{"compound": "3C-SiC", "space_group": "F-43m", "system": "In on C's site, charge +1, 2 unpaired electrons, no free-carrier scattering", "method": "HSE06 (partly with r2SCAN force constants) + T-matrix and Boltzmann transport", "remark": "the same calculation in r2SCAN missed its lab check on dopants that give free carriers; the defect's scattering is probably a little low; leaves out scattering by the defect's spin or reorientation; may not be converged in the phonon mesh; rough, as it's largely extrapolated to long waves; rough, as its electronic state depends on the k-points", "lattice thermal conductivity at 300 K (1e21 defects/cm³) [W/(m K)]": 41.5}